When the aqueous cleavage of the Ge-O bond of GeH3-OH by H2O2 (keeping its O-O bond) (3 further explicit waters, etchant at 1 mol/L, associative path) is calculated with ωB97M-V/SMD//B3LYP-D4 (remark: this method missed its lab check), the gas-phase electronic component of the free-energy barrier at 25 °C is 31.7 kJ/mol, the continuum solvation component of the Gibbs free energy barrier at 25 °C is 15.1 kJ/mol, the zero-point energy contribution to the Gibbs free energy of activation at 25 °C is -4.5 kJ/mol, the thermal enthalpy component of the free energy barrier at 25 °C is -3.7 kJ/mol and the ΔG‡ − ΔH‡ at 25 °C (entropic term, −TΔS‡) is 52.4 kJ/mol.

We ran ωB97M-V/SMD//B3LYP-D4 on the aqueous cleavage of the Si-O bond of SiF2-O in the ring SiF2O(SiH2O)4 (a cluster model of SiO2) by HF (associative attack at 1 molar etchant, with 3 more water molecules included explicitly) (remark: this method missed its lab check) and found that its gas-phase electronic component of the free-energy barrier at 25 °C is -26.7 kJ/mol, its continuum solvation component of the Gibbs free energy barrier at 25 °C is 3.3 kJ/mol, its zero-point energy contribution to the Gibbs free energy of activation at 25 °C is 9.9 kJ/mol, its thermal enthalpy component of the free energy barrier at 25 °C is -0.3 kJ/mol and its ΔG‡ − ΔH‡ at 25 °C (entropic term, −TΔS‡) is 55.9 kJ/mol.

We ran ωB97M-V/SMD//B3LYP-D4 on HF-induced splitting of SiH(SiH3)2-GeH3 (SiGe model cluster) at its Si–Ge bond under aqueous conditions (associative attack at 1 molar etchant, with 3 more water molecules included explicitly) (remark: this method missed its lab check; ωB97M-V's barriers for Ge and SiGe are far above those from measured etch rates) and found that its gas-phase electronic component of the free-energy barrier at 25 °C is 113.9 kJ/mol, its continuum solvation component of the Gibbs free energy barrier at 25 °C is -57.8 kJ/mol, its zero-point energy contribution to the Gibbs free energy of activation at 25 °C is 1.7 kJ/mol, its thermal enthalpy component of the free energy barrier at 25 °C is 2.0 kJ/mol and its ΔG‡ − ΔH‡ at 25 °C (entropic term, −TΔS‡) is 46.2 kJ/mol.

We ran ωB97M-V/SMD//B3LYP-D4 on the HF-induced Si-Si cleavage of the SiGeSn model cluster Si(SiH3)(SnH3)(OH)-SiH3 in water (associative attack at 1 molar etchant, with 3 more water molecules included explicitly) (remark: this method missed its lab check; a structure keeps a stray imaginary mode) and found that its gas-phase electronic component of the free-energy barrier at 25 °C is 78.5 kJ/mol, its continuum solvation component of the Gibbs free energy barrier at 25 °C is -39.1 kJ/mol, its zero-point energy contribution to the Gibbs free energy of activation at 25 °C is 2.8 kJ/mol, its thermal enthalpy component of the free energy barrier at 25 °C is 0.1 kJ/mol and its ΔG‡ − ΔH‡ at 25 °C (entropic term, −TΔS‡) is 51.8 kJ/mol.

We ran ωB97M-V/SMD//B3LYP-D4 on the attack of HF2⁻ on Si(OH)3-CH2SiH3 (a cluster representing SiC or SiCO) with Si–C cleavage in water (associative attack at 1 molar etchant, with 6 more water molecules included explicitly) (remark: this method missed its lab check) and found that its gas-phase electronic component of the free-energy barrier at 25 °C is 48.6 kJ/mol, its continuum solvation component of the Gibbs free energy barrier at 25 °C is 50.5 kJ/mol, its zero-point energy contribution to the Gibbs free energy of activation at 25 °C is -0.4 kJ/mol, its thermal enthalpy component of the free energy barrier at 25 °C is 0.8 kJ/mol and its ΔG‡ − ΔH‡ at 25 °C (entropic term, −TΔS‡) is 51.5 kJ/mol.

We ran ωB97M-V/SMD//B3LYP-D4 on Si-N bond scission by aqueous H3PO4 in Si(NH2)2F-NHSiH3 (a model cluster for Si3N4) (associative attack at 1 molar etchant, with 6 more water molecules included explicitly) (remark: this method missed its lab check; probably overstates the barrier, as another protonated group would leave first; ωB97M-V's Si-N barriers are far below those from measured etch rates) and found that its gas-phase electronic component of the free-energy barrier at 25 °C is 121.5 kJ/mol, its continuum solvation component of the Gibbs free energy barrier at 25 °C is -81.9 kJ/mol, its zero-point energy contribution to the Gibbs free energy of activation at 25 °C is -6.4 kJ/mol, its thermal enthalpy component of the free energy barrier at 25 °C is 1.4 kJ/mol and its ΔG‡ − ΔH‡ at 25 °C (entropic term, −TΔS‡) is -2.9 kJ/mol.

When the aqueous cleavage of the Si-Si bond of Si(AsH2)(SiH3)(OH)-SiH3 (a cluster model of silicon with arsenic) by OH⁻ (associative attack at 1 molar etchant, with 3 more water molecules included explicitly) is calculated with ωB97M-V/SMD//B3LYP-D4 (remark: this method missed its lab check), the gas-phase electronic component of the free-energy barrier at 25 °C is 20.1 kJ/mol, the continuum solvation component of the Gibbs free energy barrier at 25 °C is 23.4 kJ/mol, the zero-point energy contribution to the Gibbs free energy of activation at 25 °C is 0.4 kJ/mol, the thermal enthalpy component of the free energy barrier at 25 °C is -6.4 kJ/mol and the ΔG‡ − ΔH‡ at 25 °C (entropic term, −TΔS‡) is 17.1 kJ/mol.

When the aqueous cleavage of the Ge-H bond of GeH(GeH3)2-H (a cluster model of germanium) by water (2 further explicit waters, in pure water, direct path with no adduct) is calculated with ωB97M-V/SMD//B3LYP-D4 (remark: this method missed its lab check; ωB97M-V's barriers for Ge and SiGe are far above those from measured etch rates), the gas-phase electronic component of the free-energy barrier at 25 °C is 308.3 kJ/mol, the continuum solvation component of the Gibbs free energy barrier at 25 °C is -142.0 kJ/mol, the zero-point energy contribution to the Gibbs free energy of activation at 25 °C is 2.5 kJ/mol, the thermal enthalpy component of the free energy barrier at 25 °C is -3.0 kJ/mol and the ΔG‡ − ΔH‡ at 25 °C (entropic term, −TΔS‡) is 49.0 kJ/mol.

When the aqueous cleavage of the Si-Si bond of SiH(OH)-SiH2 in the ring SiH(OH)(SiH2)3 (a cluster model of amorphous silicon) by water (direct pathway with no adduct intermediate, in pure water, 3 extra water molecules treated explicitly) is calculated with ωB97M-V/SMD//B3LYP-D4 (remark: this method missed its lab check), the gas-phase electronic component of the free-energy barrier at 25 °C is 65.7 kJ/mol, the continuum solvation component of the Gibbs free energy barrier at 25 °C is -45.0 kJ/mol, the zero-point energy contribution to the Gibbs free energy of activation at 25 °C is 0.8 kJ/mol, the thermal enthalpy component of the free energy barrier at 25 °C is 0.2 kJ/mol and the ΔG‡ − ΔH‡ at 25 °C (entropic term, −TΔS‡) is 41.3 kJ/mol.

We ran ωB97M-V/SMD//B3LYP-D4 on the aqueous cleavage of the Sc-O bond of ScF2(H2O)-OSc(OH)2(H2O) (a cluster model of Sc2O3) by OH⁻ (3 further explicit waters, etchant at 1 mol/L, hydrolysis) (remark: this method missed its lab check; the metal has fewer neighbors than in many solids, so may react far more easily than its film; the metal may hold too few waters; ωB97M-V's barriers on metals are below measured ones; forms with a further bridge, which can be much lower, were left out) and found that its gas-phase electronic component of the free-energy barrier at 25 °C is 29.6 kJ/mol, its continuum solvation component of the Gibbs free energy barrier at 25 °C is 16.9 kJ/mol, its zero-point energy contribution to the Gibbs free energy of activation at 25 °C is 3.9 kJ/mol, its thermal enthalpy component of the free energy barrier at 25 °C is -4.9 kJ/mol and its ΔG‡ − ΔH‡ at 25 °C (entropic term, −TΔS‡) is 9.6 kJ/mol.

We ran ωB97M-V/SMD//B3LYP-D4 on the aqueous oxidation of the Si-Si bond of Si(SiH3)2(OH)-SiH3 (a cluster model of silicon) by peracetic acid with HF (microsolvated by 3 additional waters, 1 M etchant with its components preassociated, oxidation via a stepwise route) (remark: this method missed its lab check) and found that its gas-phase electronic component of the free-energy barrier at 25 °C is 58.7 kJ/mol, its continuum solvation component of the Gibbs free energy barrier at 25 °C is -31.9 kJ/mol, its zero-point energy contribution to the Gibbs free energy of activation at 25 °C is 3.6 kJ/mol, its thermal enthalpy component of the free energy barrier at 25 °C is -2.5 kJ/mol and its ΔG‡ − ΔH‡ at 25 °C (entropic term, −TΔS‡) is 60.1 kJ/mol.

We ran ωB97M-V/SMD//B3LYP-D4 on the reaction of the silicon oxynitride model cluster Si(NHSiH3)(OSiH3)(OH)-OSiH3 with aqueous F⁻ to break the Si–O bond (associative attack at 1 molar etchant, with 3 more water molecules included explicitly) (remark: this method missed its lab check) and found that its gas-phase electronic component of the free-energy barrier at 25 °C is -105.4 kJ/mol, its continuum solvation component of the Gibbs free energy barrier at 25 °C is 91.6 kJ/mol, its zero-point energy contribution to the Gibbs free energy of activation at 25 °C is 14.3 kJ/mol, its thermal enthalpy component of the free energy barrier at 25 °C is -6.6 kJ/mol and its ΔG‡ − ΔH‡ at 25 °C (entropic term, −TΔS‡) is 72.9 kJ/mol.

We ran ωB97M-V/SMD//B3LYP-D4 on the aqueous reaction Si(NHSiH3)(NH2)2-NHSiH3 + OH⁻ (Si–N scission, SiN_x cluster model) (associative attack at 1 molar etchant, with 3 more water molecules included explicitly) (remark: this method missed its lab check; ωB97M-V's Si-N barriers are far below those from measured etch rates) and found that its gas-phase electronic component of the free-energy barrier at 25 °C is -46.9 kJ/mol, its continuum solvation component of the Gibbs free energy barrier at 25 °C is 32.9 kJ/mol, its zero-point energy contribution to the Gibbs free energy of activation at 25 °C is 10.5 kJ/mol, its thermal enthalpy component of the free energy barrier at 25 °C is -5.8 kJ/mol and its ΔG‡ − ΔH‡ at 25 °C (entropic term, −TΔS‡) is 68.0 kJ/mol.

We ran ωB97M-V/SMD//B3LYP-D4 on Zr silicate Si-O scission by F⁻(aq) (cluster model Si(OH)3-OZr(OH)3) (associative attack at 1 molar etchant, with 3 more water molecules included explicitly) (remark: this method missed its lab check; the metal has fewer neighbors than in many solids, so may react far more easily than its film; the metal may hold too few waters; forms with a further bridge, which can be much lower, were left out) and found that its gas-phase electronic component of the free-energy barrier at 25 °C is 30.7 kJ/mol, its continuum solvation component of the Gibbs free energy barrier at 25 °C is 25.8 kJ/mol, its zero-point energy contribution to the Gibbs free energy of activation at 25 °C is 6.1 kJ/mol, its thermal enthalpy component of the free energy barrier at 25 °C is -4.1 kJ/mol and its ΔG‡ − ΔH‡ at 25 °C (entropic term, −TΔS‡) is 9.6 kJ/mol.

When hydrolytic Si–N scission mediated by aqueous H2SO4 in a SiF3-NHSiH3 cluster representing silicon nitride (3 extra explicit H2O, [preassociated etchant] = 1 M, associative mechanism) is calculated with ωB97M-V/SMD//B3LYP-D4 (remark: this method missed its lab check; rough, as its top isn't a saddle; ωB97M-V's Si-N barriers are far below those from measured etch rates), the gas-phase electronic component of the free-energy barrier at 25 °C is 8.6 kJ/mol, the continuum solvation component of the Gibbs free energy barrier at 25 °C is 64.8 kJ/mol, the zero-point energy contribution to the Gibbs free energy of activation at 25 °C is -16.6 kJ/mol, the thermal enthalpy component of the free energy barrier at 25 °C is 4.5 kJ/mol and the ΔG‡ − ΔH‡ at 25 °C (entropic term, −TΔS‡) is -11.6 kJ/mol.

We ran ωB97M-V/SMD//B3LYP-D4 on the aqueous cleavage of the Si-O bond of Si(OPO(OH)2)(OSiH3)2-OSiH3 (a cluster model of SiO2) by H3PO4 (associative attack at 1 molar etchant, with 3 more water molecules included explicitly) (remark: this method missed its lab check) and found that its gas-phase electronic component of the free-energy barrier at 25 °C is 38.6 kJ/mol, its continuum solvation component of the Gibbs free energy barrier at 25 °C is -2.1 kJ/mol, its zero-point energy contribution to the Gibbs free energy of activation at 25 °C is -0.5 kJ/mol, its thermal enthalpy component of the free energy barrier at 25 °C is -2.2 kJ/mol and its ΔG‡ − ΔH‡ at 25 °C (entropic term, −TΔS‡) is 6.9 kJ/mol.

When HF attack on Si(OH)3-CH2CH2SiH3 (a cluster representing SiC or SiCO) in water leading to Si–C cleavage (associative attack at 1 molar etchant, with 3 more water molecules included explicitly) is calculated with ωB97M-V/SMD//B3LYP-D4 (remark: this method missed its lab check), the gas-phase electronic component of the free-energy barrier at 25 °C is 95.7 kJ/mol, the continuum solvation component of the Gibbs free energy barrier at 25 °C is 8.8 kJ/mol, the zero-point energy contribution to the Gibbs free energy of activation at 25 °C is 4.1 kJ/mol, the thermal enthalpy component of the free energy barrier at 25 °C is -2.2 kJ/mol and the ΔG‡ − ΔH‡ at 25 °C (entropic term, −TΔS‡) is 56.5 kJ/mol.

We ran ωB97M-V/SMD//B3LYP-D4 on the aqueous cleavage of the Zn-O bond of Zn(OH)(H2O)2-OZn(OH)(H2O)2 (a cluster model of an oxide of In, Ga, Zn or Sn, such as IGZO or ITO) by acid hydrolysis with H3O⁺ (3 additional explicit water molecules, 1 M etchant, hydrolysis) (remark: this method missed its lab check; a structure keeps a stray imaginary mode; the metal has fewer neighbors than in many solids, so may react far more easily than its film; the metal may hold too few waters; ωB97M-V's barriers on metals are below measured ones; forms with a further bridge, which can be much lower, were left out) and found that its gas-phase electronic component of the free-energy barrier at 25 °C is 28.0 kJ/mol, its continuum solvation component of the Gibbs free energy barrier at 25 °C is 3.8 kJ/mol, its zero-point energy contribution to the Gibbs free energy of activation at 25 °C is -4.4 kJ/mol, its thermal enthalpy component of the free energy barrier at 25 °C is -1.7 kJ/mol and its ΔG‡ − ΔH‡ at 25 °C (entropic term, −TΔS‡) is 3.0 kJ/mol.

We ran ωB97M-V/SMD//B3LYP-D4 on Ti–N bond scission by HF(aq) in the Ti(OH)3-NH2 cluster model of an oxidized Ti nitride surface (plus 3 explicit H2O, etchant conc. 1 M, route beginning with attachment of the incoming group to the metal) (remark: this method missed its lab check; the metal has fewer neighbors than in many solids, so may react far more easily than its film; the metal may hold too few waters; ωB97M-V's barriers on metals are below measured ones) and found that its gas-phase electronic component of the free-energy barrier at 25 °C is 7.1 kJ/mol, its continuum solvation component of the Gibbs free energy barrier at 25 °C is 39.2 kJ/mol, its zero-point energy contribution to the Gibbs free energy of activation at 25 °C is -10.9 kJ/mol, its thermal enthalpy component of the free energy barrier at 25 °C is 0.8 kJ/mol and its ΔG‡ − ΔH‡ at 25 °C (entropic term, −TΔS‡) is -3.1 kJ/mol.

When the aqueous cleavage of the Si-O bond of Si(OPO(OH)2)(OSiH3)2-OSiH3 (a cluster model of SiO2) by water (helped by H3PO4) (3 further explicit waters, etchant at 1 mol/L, associative path) is calculated with ωB97M-V/SMD//B3LYP-D4 (remark: this method missed its lab check), the gas-phase electronic component of the free-energy barrier at 25 °C is -9.3 kJ/mol, the continuum solvation component of the Gibbs free energy barrier at 25 °C is 56.2 kJ/mol, the zero-point energy contribution to the Gibbs free energy of activation at 25 °C is -10.4 kJ/mol, the thermal enthalpy component of the free energy barrier at 25 °C is -4.2 kJ/mol and the ΔG‡ − ΔH‡ at 25 °C (entropic term, −TΔS‡) is 11.7 kJ/mol.

When cleavage of the Si–O bond in Si(CH3)3-OSiH3, a molecular model of low-k organosilicate glass, by the H2PO4⁻ ion in water (3 additional explicit water molecules, 1 M etchant, direct pathway without adduct formation) is calculated with ωB97M-V/SMD//B3LYP-D4 (remark: this method missed its lab check), the gas-phase electronic component of the free-energy barrier at 25 °C is -27.5 kJ/mol, the continuum solvation component of the Gibbs free energy barrier at 25 °C is 82.1 kJ/mol, the zero-point energy contribution to the Gibbs free energy of activation at 25 °C is 5.2 kJ/mol, the thermal enthalpy component of the free energy barrier at 25 °C is -0.6 kJ/mol and the ΔG‡ − ΔH‡ at 25 °C (entropic term, −TΔS‡) is 55.9 kJ/mol.

We ran ωB97M-V/SMD//B3LYP-D4 on the aqueous cleavage of the Si-O bond of Si(OH)3-OSO2OH (a cluster model of SiO2 in sulfuric acid) by water (helped by H3PO4) (3 further explicit waters, etchant at 1 mol/L, associative path) (remark: this method missed its lab check) and found that its gas-phase electronic component of the free-energy barrier at 25 °C is 38.6 kJ/mol, its continuum solvation component of the Gibbs free energy barrier at 25 °C is -5.7 kJ/mol, its zero-point energy contribution to the Gibbs free energy of activation at 25 °C is 3.5 kJ/mol, its thermal enthalpy component of the free energy barrier at 25 °C is -3.1 kJ/mol and its ΔG‡ − ΔH‡ at 25 °C (entropic term, −TΔS‡) is 5.8 kJ/mol.

We ran ωB97M-V/SMD//B3LYP-D4 on Si-Si oxidation in the Si(SiH3)F2-SiH3 silicon cluster model by H2SO5(aq) (microsolvated by 3 additional waters, 1 M etchant with its components preassociated, oxidation via a stepwise route) (remark: this method missed its lab check) and found that its gas-phase electronic component of the free-energy barrier at 25 °C is 78.3 kJ/mol, its continuum solvation component of the Gibbs free energy barrier at 25 °C is -63.4 kJ/mol, its zero-point energy contribution to the Gibbs free energy of activation at 25 °C is 4.4 kJ/mol, its thermal enthalpy component of the free energy barrier at 25 °C is -1.7 kJ/mol and its ΔG‡ − ΔH‡ at 25 °C (entropic term, −TΔS‡) is 58.7 kJ/mol.

We ran ωB97M-V/SMD//B3LYP-D4 on aqueous-phase oxidation by peroxyacetic acid of the Si-Si bond in silicon modeled as a Si(SiH3)2F-SiH3 cluster (1 M etchant, +3 explicit H2O, multi-step oxidation) (remark: this method missed its lab check) and found that its gas-phase electronic component of the free-energy barrier at 25 °C is 79.5 kJ/mol, its continuum solvation component of the Gibbs free energy barrier at 25 °C is -54.9 kJ/mol, its zero-point energy contribution to the Gibbs free energy of activation at 25 °C is -0.5 kJ/mol, its thermal enthalpy component of the free energy barrier at 25 °C is -0.7 kJ/mol and its ΔG‡ − ΔH‡ at 25 °C (entropic term, −TΔS‡) is 55.7 kJ/mol.

We ran ωB97M-V/SMD//B3LYP-D4 on HF2⁻-induced splitting of Ge(OH)2F-SiH3 (SiGe model cluster) at its Ge–Si bond under aqueous conditions (associative attack at 1 molar etchant, with 3 more water molecules included explicitly) (remark: this method missed its lab check; B3LYP-D4 and ωB97M-V disagree, so the saddle may be misplaced; ωB97M-V's barriers for Ge and SiGe are far above those from measured etch rates) and found that its gas-phase electronic component of the free-energy barrier at 25 °C is 22.9 kJ/mol, its continuum solvation component of the Gibbs free energy barrier at 25 °C is 66.8 kJ/mol, its zero-point energy contribution to the Gibbs free energy of activation at 25 °C is 8.5 kJ/mol, its thermal enthalpy component of the free energy barrier at 25 °C is -0.7 kJ/mol and its ΔG‡ − ΔH‡ at 25 °C (entropic term, −TΔS‡) is 54.7 kJ/mol.

We ran ωB97M-V/SMD//B3LYP-D4 on hydrolytic cleavage of the silicon–carbon bond in Si(OH)3-CH2SiH3 (a molecular model for SiC or SiCO) by liquid water (1 further explicit water, in pure water, direct path with no adduct) (remark: this method missed its lab check) and found that its gas-phase electronic component of the free-energy barrier at 25 °C is 150.9 kJ/mol, its continuum solvation component of the Gibbs free energy barrier at 25 °C is 7.5 kJ/mol, its zero-point energy contribution to the Gibbs free energy of activation at 25 °C is -0.9 kJ/mol, its thermal enthalpy component of the free energy barrier at 25 °C is -3.0 kJ/mol and its ΔG‡ − ΔH‡ at 25 °C (entropic term, −TΔS‡) is 41.1 kJ/mol.

We ran ωB97M-V/SMD//B3LYP-D4 on the aqueous cleavage of the Si-Si bond of SiH-Si at a corner of a ten-atom cage cut from silicon and capped with H, as on a (111) face (a cluster model of silicon) by water (in neat water with 3 additional explicit waters, associative route) (remark: this method missed its lab check) and found that its gas-phase electronic component of the free-energy barrier at 25 °C is 136.1 kJ/mol, its continuum solvation component of the Gibbs free energy barrier at 25 °C is -40.5 kJ/mol, its zero-point energy contribution to the Gibbs free energy of activation at 25 °C is -0.2 kJ/mol, its thermal enthalpy component of the free energy barrier at 25 °C is -0.1 kJ/mol and its ΔG‡ − ΔH‡ at 25 °C (entropic term, −TΔS‡) is 44.4 kJ/mol.

We ran ωB97M-V/SMD//B3LYP-D4 on cleavage of the Si–C bond in Si(OH)3-CH3, a molecular model of low-k organosilicate glass, by the OH⁻ ion in water (associative attack at 1 molar etchant, with 3 more water molecules included explicitly) (remark: this method missed its lab check) and found that its gas-phase electronic component of the free-energy barrier at 25 °C is -33.1 kJ/mol, its continuum solvation component of the Gibbs free energy barrier at 25 °C is 87.5 kJ/mol, its zero-point energy contribution to the Gibbs free energy of activation at 25 °C is 13.5 kJ/mol, its thermal enthalpy component of the free energy barrier at 25 °C is -3.6 kJ/mol and its ΔG‡ − ΔH‡ at 25 °C (entropic term, −TΔS‡) is 59.4 kJ/mol.

When ethylenediamine-assisted hydrolysis of the Si–O bond in SiF3-OSi(OH)3 (SiO2 cluster model) in aqueous solution (associative attack at 1 molar etchant, with 3 more water molecules included explicitly) is calculated with ωB97M-V/SMD//B3LYP-D4 (remark: this method missed its lab check), the gas-phase electronic component of the free-energy barrier at 25 °C is 64.2 kJ/mol, the continuum solvation component of the Gibbs free energy barrier at 25 °C is -22.4 kJ/mol, the zero-point energy contribution to the Gibbs free energy of activation at 25 °C is -4.0 kJ/mol, the thermal enthalpy component of the free energy barrier at 25 °C is -0.7 kJ/mol and the ΔG‡ − ΔH‡ at 25 °C (entropic term, −TΔS‡) is 1.8 kJ/mol.

When the aqueous cleavage of the Si-N bond of Si(OSi(OH)3)(OH)2-NHSiH3 (a cluster model of nitride with silica on it) by HF (3 further explicit waters, etchant at 1 mol/L, associative path) is calculated with ωB97M-V/SMD//B3LYP-D4 (remark: this method missed its lab check; ωB97M-V's Si-N barriers are far below those from measured etch rates), the gas-phase electronic component of the free-energy barrier at 25 °C is -32.8 kJ/mol, the continuum solvation component of the Gibbs free energy barrier at 25 °C is -8.1 kJ/mol, the zero-point energy contribution to the Gibbs free energy of activation at 25 °C is 20.1 kJ/mol, the thermal enthalpy component of the free energy barrier at 25 °C is -4.4 kJ/mol and the ΔG‡ − ΔH‡ at 25 °C (entropic term, −TΔS‡) is 61.5 kJ/mol.

When Ti–N bond scission by HBr(aq) in the Ti(OH)3-NHTi(OH)3 cluster model of an oxidized Ti nitride surface (3 extra explicit H2O, [preassociated etchant] = 1 M, via initial coordination of the entering group to the metal) is calculated with ωB97M-V/SMD//B3LYP-D4 (remark: this method missed its lab check; the metal has fewer neighbors than in many solids, so may react far more easily than its film; the metal may hold too few waters; ωB97M-V's barriers on metals are below measured ones; forms with a further bridge, which can be much lower, were left out), the gas-phase electronic component of the free-energy barrier at 25 °C is 52.3 kJ/mol, the continuum solvation component of the Gibbs free energy barrier at 25 °C is -9.2 kJ/mol, the zero-point energy contribution to the Gibbs free energy of activation at 25 °C is -5.7 kJ/mol, the thermal enthalpy component of the free energy barrier at 25 °C is 2.0 kJ/mol and the ΔG‡ − ΔH‡ at 25 °C (entropic term, −TΔS‡) is -4.7 kJ/mol.

When the aqueous cleavage of the Si-O bond of Si(OSiH3)2F-OSiH3 (a cluster model of SiO2) by HF with H3PO4 (3 further explicit waters, etchant at 1 mol/L, its parts already together, associative path) is calculated with ωB97M-V/SMD//B3LYP-D4 (remark: this method missed its lab check), the gas-phase electronic component of the free-energy barrier at 25 °C is -35.8 kJ/mol, the continuum solvation component of the Gibbs free energy barrier at 25 °C is 19.2 kJ/mol, the zero-point energy contribution to the Gibbs free energy of activation at 25 °C is 11.4 kJ/mol, the thermal enthalpy component of the free energy barrier at 25 °C is -3.6 kJ/mol and the ΔG‡ − ΔH‡ at 25 °C (entropic term, −TΔS‡) is 68.8 kJ/mol.